an isolated pair of neutral Ni and Pd atoms, lowest electronic state found, relative to the separate atoms by scalar-relativistic PBE0 (remark: not checked against measurements) => two-body interaction energy at 1.3 Å separation 29.70 eV, two-body interaction energy at 1.4 Å separation 17.97 eV, two-body interaction energy at 1.5 Å separation 10.40 eV, two-body interaction energy at 1.6 Å separation 5.534 eV, two-body interaction energy at 1.8 Å separation 0.626 eV, two-body interaction energy at 2 Å separation -1.139 eV
dissociative electron capture by Si(NH3) in the gas phase to form Si⁻ and NH3 by B2GP-PLYP-D3(BJ)//ωB97X-D3(BJ) (remark: not checked against measurements) => thermochemical threshold at 0 K -0.34 eV
gaseous SiHFCl, name: chlorofluorosilyl radical by ωB97M-V//ωB97X-D3(BJ) => RMS radius of the orbital vacated by vertical ionization 1.6 Å
bare Si(100), with buckled dimers (p(2×2)), surface Si atom (bonded to 3 Si, and to O of the adsorbate; 0.4 Å below the adsorbate-free surface's top heavy atom) beside intact adsorbed HCOOH, coverage 0.85 per nm² by HSE06 ΔSCF on r²SCAN+rVV10 geometries (remark: at best metastable, as a reacted form is lower) => Si 2p3/2 core-level binding energy (CLBE, from the surface's pre-adsorption vacuum level, aligned to one measured peak) 104.91 eV, Si 2p3/2 relative binding energy (substrate line set to zero) 0.61 eV
niobium monophosphide in I41md, tetragonal, [1-10](001) slip, between atomic planes 1.91 Å apart by DFT-r2SCAN (remark: not checked against measurements) => unstable stacking fault energy γ_usf with relaxation only normal to the slip plane 1603 mJ/m², fractional slip displacement at the energy maximum, relaxed only along the plane normal 0.25, ideal shear strength (atoms relaxed only normal to the slip plane) 21.35 GPa
4H-SiC(000-1) with single-bilayer steps and hydrogen passivation everywhere but the reaction site, reaction CH3* + H* → CH2* + H2(g) (elimination from an adsorbed fragment; the group's H leaves with the other site's H, and its C atom bonds to that site) at two neighbouring atoms of a step's edge (Si-CH3 and Si-H), 2.62 nm² cell by r²SCAN+rVV10 => QTAIM (Bader) charge of the reacting Si atom at the transition state 2.76 e, QTAIM (Bader) charge of the reacting C atom at the transition state -1.16 e
O vacancy decorated with 2 F atoms near the amorphous Al2O3/amorphous InGaZn4O7 interface, 6.4 Å into the amorphous InGaZn4O7 from interface 1 by HISS (remark: one site in one model; shallow levels aren't counted) => stable charge state across the a-InGaZn4O7 band gap 0.00 e
bare (-111) surface of monoclinic HfO2, reaction Hf(NMe2)3* → Hf(NMe2)2* + NMe2* (further dissociation; following Hf(NMe2)4 → Hf(NMe2)3* + NMe2*; the grafted Hf is bonded to three O of the surface), 1.31 nm² cell by r²SCAN+rVV10 => d(Hf–N) at the TS (bond cleaved) 2.51 Å, lower bound on ν‡ (imaginary mode, absolute value) 30 1/cm
amorphous In-Zn oxide (In:Zn = 1:5), Zn atom (with a share of the trapped electrons; neighbours O at 1.96 and 1.96 Å; nearest metal Zn at 2.47 Å; 1.36 Å from the defect) at an O vacancy (charge 0; the missing O was bonded to 4 Zn; nearest metals Zn at 1.4 Å, Zn at 1.7 Å, Zn at 2.1 Å, Zn at 2.5 Å and Zn at 3.6 Å) by DFT-r2SCAN (remark: such values missed their lab check; a learned potential made the glass) => C_Q(⁶⁷Zn) 41.1 MHz, η_Q 0.16
surface reaction CHCHC(C)O(ads) + O(ads) → CCHC(C)O(ads) + OH(ads) on Ru(10-15) by harmonic transition-state theory on r²SCAN+rVV10//rev-vdW-DF2 (remark: the same calculation in rev-vdW-DF2 missed its lab check on barriers) => log10 of the forward rate coefficient in s⁻¹ per surface site at 200 °C, for unit coverages of the reactants -0.5, log10 of the forward rate coefficient in s⁻¹ per surface site at 300 °C, for unit coverages of the reactants 1.9, log10 of the forward rate coefficient in s⁻¹ per surface site at 400 °C, for unit coverages of the reactants 3.6, common logarithm of the rate constant of the back reaction in s⁻¹ per site, at 300 °C and unit coverages 1.7
SiH2I2(ads) → SiHI2(ads) + H(ads) on Si-terminated RhSi(011) (MnP type, axes b < a < c) by rev-vdW-DF2 (remark: not checked against measurements) => ΔE_r (each adsorbed species calculated separately) -1.41 eV
Si2Cl6 on bare TiO2 anatase (101), coverage 0.86 per nm², intact by HSE06-D3//r²SCAN+rVV10 (remark: not checked against measurements; at best metastable, as a reacted form is lower in r2SCAN+rVV10) => adsorption energy, defined as E(adsorbate/surface) − E(surface) − E(free adsorbate) -1.11 eV